Crystal & Case & Functional & Remark & Peak electron-impact TICS [Å²] & Peak position of the electron-impact ionization cross section [eV] \\
\hline
gaseous La(NH2)(NMe2)2 & name: amidobis(dimethylamido)lanthanum & binary-encounter-Bethe (BEB) theory on G0W0 levels//ωB97X-D3(BJ) & not checked against measurements & 27.8 & 70 \\